{"compound": "interstitial H near the interface of amorphous Al2O3 on β-Ga2O3(-201)", "system": "1.1 Å into the amorphous Al2O3 from interface 2, bonded to 1 O at charge +1, bonded to 1 Ga at charge -1, Fermi level at the VBM of β-Ga2O3, against H2 molecules", "method": "HISS", "remark": "one site in one model; not checked against measurements", "formation energy (charge +1) [eV]": -4.07, "formation energy (charge -1) [eV]": 5.22}
{"compound": "bare Mo(110) surface", "system": "reaction MoO2Cl2 → MoO2Cl2* (between the inhibitors) at a full inhibitor layer of butylamine (bound by BuNH2 → C4H10N* + ½ H2; 5.9 per nm²), 1.54 nm² supercell", "method": "rev-vdW-DF2//r²SCAN+rVV10", "remark": "not checked against measurements; the adsorbed precursor is ionized, so this holds only at about one per cell; the inhibitors move aside, over an unknown barrier; the top may be a constrained point on the way into the layer", "activation barrier (from the adsorbed state) [eV]": 2.34}
{"compound": "the gas-phase dissociation AlMe(NEt2)⁺ → Al(NEt2)⁺ + CH3", "method": "ωB97M-V//ωB97X-D3(BJ)", "remark": "not checked against measurements", "dissociation energy at 0 K [eV]": 3.66}
{"compound": "the gas-phase dissociative ionization e⁻ + Co(MeCp)H → Co(MeCp)⁺ + H + 2 e⁻", "method": "ωB97M-V//ωB97X-D3(BJ)", "remark": "not checked against measurements", "thermochemical threshold energy at 0 K [eV]": 9.57}
{"compound": "dried amorphous SiO2, with strained, exposed Si and 1.4 free OH per nm²", "system": "surface Si atom (bonded to 4 O, and to O of the adsorbate; 1.5 Å below the adsorbate-free surface's top heavy atom) beside intact adsorbed CF3COOH, coverage 0.69 per nm²", "method": "r²SCAN+rVV10", "remark": "one small patch, and a learned potential made the glass; the surface is metastable, as it has a lower form; at best metastable, as a reacted form is lower", "shortest bond length Si-O [Å]": 1.67, "longest bond length Si-O [Å]": 1.74, "bond length Si-O (to the adsorbate) [Å]": 1.88}
{"compound": "cubic tungsten (W)", "space_group": "Im3̄m, No. 229", "system": "unsupported Ø 0.47 nm nanowire with [111] axial orientation, made, 3 atoms per period", "method": "RPBE on rescaled r²SCAN geometries", "remark": "functionals differ widely on its moments; a lower magnetic state may have been missed", "density of states at the Fermi level [states/(eV atom)]": 1.92}
{"compound": "rhombohedral BTO", "system": "interstitial H (Hᵢ)", "method": "r2SCAN meta-GGA", "remark": "a lower state may be missing", "unpaired electrons (charge +1)": 0.0, "unpaired electrons (charge 0)": 1}
{"compound": "MeCp adlayer on the Ir(211) surface", "system": "surface cell area 1.82 nm²", "method": "r²SCAN+rVV10//rev-vdW-DF2", "remark": "not checked against measurements; a forced packing, past saturation", "mean formation energy per adsorbate (3.8 per nm², against CH4(g) and H2(g)) [eV]": 5.55, "mean formation energy per adsorbate (4.4 per nm², against CH4(g) and H2(g)) [eV]": 6.36}
{"compound": "a free-standing (111) film of 3 cation layers cut from cubic (Fm-3m) HfO2", "system": "bare, held to its symmetry", "method": "r²SCAN on r²SCAN+rVV10 geometries", "remark": "not checked against measurements; keeps its phase only while its symmetry is held", "surface energy (mean of both faces) [J/m2]": 1.09, "energy relative to the bulk monoclinic (P21/c) phase [meV per cation]": 734.1, "magnitude of the difference between its faces' vacuum levels [eV]": 0.00}
{"compound": "SiHI(ads) → SiH(ads) + I(ads) on Si-terminated RhSi(011) (MnP type, axes b < a < c)", "method": "RPBE//rev-vdW-DF2", "activation barrier from the adsorbed reactant [eV]": 0.26}
{"compound": "the reaction Ru(cyclo[CH2CHCHCHCHCH])(PhEt)* → Ru(PhEt)* + cyclo[CH2CHCHCHCHCH]* on Ru(0001)", "system": "PhEt: ethylbenzene", "method": "optB88-vdW//rev-vdW-DF2", "remark": "the same calculation in rev-vdW-DF2 missed its lab check; the saddle has no imaginary mode on a rigid slab; the barrier may be far too high, as the path may not begin at the reactant's lowest pose; DFT didn't follow the whole path", "activation barrier from the adsorbed reactant [eV]": 1.00}
{"compound": "isolated system of one neutral indium atom and one neutral tungsten atom", "system": "lowest-energy electronic solution found, head-on encounter, energy as E_CM", "method": "scalar-relativistic ωB97M-V", "remark": "not checked against measurements; lacks spin-orbit coupling, which matters here", "distance of closest approach (at 1 eV) [Å]": 2.157, "distance of closest approach (at 3 eV) [Å]": 2.035, "distance of closest approach (at 10 eV) [Å]": 1.796, "distance of closest approach (at 30 eV) [Å]": 1.531, "distance of closest approach (at 100 eV) [Å]": 1.237}
{"compound": "hydroxylated monoclinic ZrO₂(1̄11) slab carrying 4.5 bridging OH groups per square nanometer", "system": "gain peak (mostly the O-H stretch of weakly hydrogen-bonded OH bonded to two Zr) in the infrared difference spectrum (after less before, reacting groups only, field normal to the surface, 20 cm-1 line width) of the step O-H* + MoO2Cl2 → O-MoO2Cl* + HCl, cell area 1.3 nm²", "method": "r²SCAN+rVV10", "remark": "such values missed their lab check in r2SCAN+rVV10; the product may have lower forms", "harmonic wavenumber [cm-1]": 3682}
{"compound": "unsupported (0001) nanosheet of 2 cation layers taken from the wurtzite polymorph of ZnO (P6_3mc)", "system": "(2×2) surface cell, OH⁻ on the positive face and H⁺ on the negative face, 2 of each added per 36 Å²", "method": "LDA on r²SCAN+rVV10 geometries", "remark": "not checked against measurements; sensitive to the arrangement of H", "vacuum level at the polarization's positive face minus that at its negative face [eV]": -0.91}
{"compound": "threefold-coordinated Si atom bonded to two Ge and one Si close to the interface between a HfO₂/SiO₂ bilayer and Si₀.₇₅Ge₀.₂₅(001) epitaxially strained to Si", "system": "0.6 Å into the Si0.75Ge0.25 from interface 4, the lower (001) face of Si0.75Ge0.25 against SiO2, total charge 0, reaction: Si-H → bare Si + H in a nearby bond", "method": "HISS + transition-state theory with a kT/h prefactor", "remark": "one path at one site in one model; the same calculation in HSE06 missed its lab check", "log10 of the zero-point-corrected forward rate per second (at 125 °C)": -22.3, "log10 of the zero-point-corrected forward rate per second (at 400 °C)": -7.7, "log10 of the zero-point-corrected reverse rate per second (at 125 °C)": 2.1, "log10 of the zero-point-corrected reverse rate per second (at 400 °C)": 6.8}
{"compound": "CH₂NH* → CHNH* + H* on the Si-terminated tetragonal WSi₂(112) surface", "method": "harmonic transition-state theory on optB88-vdW//rev-vdW-DF2", "remark": "the same calculation in rev-vdW-DF2 missed its lab check on barriers", "log10 of the forward rate constant in s⁻¹ (200 °C)": 2.0, "log10 of the forward rate constant in s⁻¹ (300 °C)": 3.9, "log10 of the forward rate constant in s⁻¹ (400 °C)": 5.3, "log10 of the backward rate constant in s⁻¹ (300 °C, per site at unit coverages)": 5.1, "log10 of the reaction probability per collision from the gas (300 °C)": 0.0}
{"compound": "Be and Ti co-doped wurtzite AlN (25% and 25% of cation sites, respectively)", "system": "fully relaxed Al₂₄Be₁₂Ti₁₂N₄₈ supercell, one special quasi-random structure", "method": "r2SCAN meta-GGA", "remark": "linear only in small strains", "longitudinal sound speed along c at open circuit [km/s]": 8.08}
{"compound": "gaseous Ti(NMe2)2", "system": "name: bis(dimethylamido)titanium", "method": "ωB97M-V//ωB97X-D3(BJ)", "remark": "spin-contaminated", "change in the anion's energy on relaxing from the neutral's geometry [eV]": -0.08}
{"compound": "Gd-substituted wurtzite GaN (41.7% cation-site substitution)", "system": "fully relaxed Ga₂₈Gd₂₀N₄₈ supercell, one special quasi-random structure", "method": "r2SCAN meta-GGA", "remark": "not checked against measurements", "longitudinal sound speed along c at open circuit [km/s]": 5.53}
{"compound": "a-InGaZnO (In:Ga:Zn = 4:1:1)", "system": "O atom (bonded to 4 In at 2.15 to 2.39 Å), undefected host, quenched structure no. 4", "method": "r2SCAN meta-GGA", "remark": "such values missed their lab check; a learned potential made the glass", "quadrupole coupling C_Q of ¹⁷O [MHz]": 2.77, "field-gradient asymmetry η": 0.63}
{"compound": "a-InGaZnO (In:Ga:Zn = 3:1:1)", "system": "In atom (bonded to 5 O; to 6 O without the defect; 2.50 Å from the defect) at an O vacancy holding one H (charge +1; as H on metal; the missing O was bonded to 3 In and 1 Ga; nearest metals Ga at 2.0 Å, In at 2.3 Å, In at 2.4 Å, In at 2.5 Å and In at 2.9 Å)", "method": "LAK on r²SCAN geometries", "remark": "such values missed their lab check, which had only other elements; a learned potential made the glass", "quadrupole coupling C_Q of ¹¹⁵In [MHz]": -197}
{"compound": "an O vacancy near the interface of amorphous HfO2 on amorphous In3GaZn2O8", "system": "1.6 Å into the amorphous In3GaZn2O8 from interface 2, at a site bonded to 1 Hf + 2 In + 1 Zn", "method": "HSE06 hybrid DFT", "remark": "one site in one model; one charge is only metastable; the glass itself may hold the carrier; includes a wider rearrangement of the stack; a lower structure may be missing; this method missed its lab check; includes rebonding", "mass-weighted displacement ΔQ between the charge states (+2/0) [amu^½ Å]": 15.0}
{"compound": "Al- and W-codoped o-ZrO₂ (Pca2₁), Al at 6.25% and W at 3.12% of the cation sublattice", "system": "fully relaxed Zr₂₉Al₂WO₆₄ supercell, one special quasi-random structure", "method": "r²SCAN+rVV10", "volume per cation site [Å³]": 33.76, "mean polar displacement of the anions from their fluorite sites [Å]": 0.222}
{"compound": "a-InGaZnO (In:Ga:Zn = 1:3:2)", "system": "In atom (neighbours O at 2.10, 2.19, 2.24, 2.26 and 2.60 Å; nearest metal Ga at 2.99 Å; 2.18 Å from the defect) at an O vacancy holding one H (charge 0; as H on metal; the missing O was bonded to 1 In and 3 Ga; nearest metals Ga at 1.7 Å, In at 2.2 Å, Ga at 2.3 Å, Ga at 2.4 Å and Ga at 3.0 Å)", "method": "r2SCAN meta-GGA", "remark": "a learned potential made the glass; this form is never the stable one in HSE06", "net s spin on the atom (in its PAW sphere) [electrons]": 0.053, "net p spin on the atom (in its PAW sphere) [electrons]": 0.051, "net d spin on the atom (in its PAW sphere) [electrons]": 0.012}